Computed values

According to optB88-vdW//r²SCAN+rVV10, (2,4-dimethylpentadienyl)(ethylcyclopentadienyl)ruthenium adsorbed on a full inhibitor layer of acetic acid (bound by AcOH → C2H3O2* + ½ H2; 6.7 per nm²) on bare Cu(111) slab (1.48 nm² cell) (remark: not checked against measurements) has an E_ads of the molecule (negative = bound) of -0.58 eV.
According to ωB97M-V//r²SCAN+rVV10, SiHCl3 adsorbed on Ge(100)-(2×1) with two H per dimer, one on each dimer atom (1.28 nm² cell) (remark: not checked against measurements) has an E_ads of the molecule (negative = bound) of -0.42 eV.
At the r²SCAN+rVV10 level, SiH3(NSi2H6) adsorbed on a full inhibitor layer of aniline (bound by aniline → C6H6N* + ½ H2; 4.5 per nm²), less one molecule per cell, on clean (100)-oriented TiN surface (1.78 nm² cell) (remark: not checked against measurements) shows an E_ads of the molecule (negative = bound) of -1.21 eV.
At the HSE06-D3(BJ)//r²SCAN+rVV10 level, hydridodimethylaluminium adsorbed on a full inhibitor layer of (dimethylamino)trimethylsilane (bound by SiMe3(NMe2) + H* → SiC3H9* + C2H7N; 2.8 per nm²) on amorphous SiO2 with 4.1 OH per nm² (1.45 nm² cell) (remark: not checked against measurements; one patch of a glass that a learned potential made; the slab has a lower form) shows an E_ads of the molecule (negative = bound) of -0.71 eV.
According to optB88-vdW//r²SCAN+rVV10, HfCl4 adsorbed on a full inhibitor layer of pyridine (bound by pyridine → C5H4N* + ½ H2; 4.7 per nm²) on bare W(110) slab (1.48 nm² cell) (remark: not checked against measurements; the inhibitors move aside, over an unknown barrier) has an E_ads of the molecule (negative = bound) of -0.83 eV.
According to r²SCAN+rVV10, H2 adsorbed on amorphous Ta2O5 substrate (OH density 4.7/nm²) after the Mo(NtBu)2(NMe2)2 precursor chemisorbs on O-H* and loses one amido ligand as dimethylamine to leave O-Mo(NtBu)2(NMe2)* (1.27 nm² cell) (remark: not checked against measurements; one patch of a glass that a learned potential made; the reference surface relaxed to a lower form; the slab has a lower form) has an E_ads of the molecule (negative = bound) of -0.06 eV.
At the r²SCAN+rVV10 level, tetrakis(dimethylamido)hafnium adsorbed on a full inhibitor layer of 3-hexyne (bound by hexyne + H* → C6H11*; 2.7 per nm²) on amorphous MoO3 slab with a surface OH density of 4.1 per nm², modeling the native oxide on molybdenum (1.46 nm² cell) (remark: not checked against measurements; one patch of a glass that a learned potential made) shows an E_ads of the molecule (negative = bound) of -0.66 eV.
According to r²SCAN+rVV10, bis(ethylcyclopentadienyl)ruthenium adsorbed on a full inhibitor layer of (dimethylamino)trimethylsilane (bound by SiMe3(NMe2) → SiC5H14N* + ½ H2; 2.2 per nm²), less one molecule per cell, on bare Ru(10-10) slab (0.92 nm² cell) (remark: not checked against measurements; crowded by its periodic images; its electronic state is in doubt; r2SCAN+rVV10's magnetism here may be an artefact) has an E_ads of the molecule (negative = bound) of -1.43 eV.
According to optB88-vdW//r²SCAN+rVV10, MoO2Cl2 adsorbed on H-terminated Co(0001) with one H atom in every fcc hollow (0.84 nm² cell) (remark: not checked against measurements) has an E_ads of the molecule (negative = bound) of -0.51 eV.
According to ωB97M-V//r²SCAN+rVV10, HfCl4 adsorbed on a full inhibitor layer of dichlorodimethylsilane (bound by SiMe2Cl2 + H* → SiC2H6Cl* + HCl; 3.3 per nm²) on a-HfO2 with an OH site density of 6.7 sites/nm² (1.19 nm² cell) (remark: not checked against measurements; one patch of a glass that a learned potential made) has an E_ads of the molecule (negative = bound) of -0.81 eV.
At the optB88-vdW//r²SCAN+rVV10 level, (tert-butylimido)tris(dimethylamido)tantalum adsorbed on a full inhibitor layer of butanethiol (bound by BuSH → C4H9S* + ½ H2; 5.9 per nm²), less one molecule per cell, on bare Mo(110) (1.54 nm² cell) (remark: not checked against measurements; its electronic state is in doubt) shows an E_ads of the molecule (negative = bound) of -0.98 eV.
According to r²SCAN+rVV10, Mo(C6H6)2 adsorbed on a full inhibitor layer of acetylacetone (enol) (bound by Hacac + NH2* → C5H7O2* + NH3; 3.4 per nm²), less one molecule per cell, on amorphous Si3N4, surface groups: 4.3 NH2/nm² + 4.3 NH/nm² (1.16 nm² cell) (remark: not checked against measurements; a structure isn't fully relaxed; one patch of a glass that a learned potential made; the slab has a lower form) has an E_ads of the molecule (negative = bound) of -0.69 eV.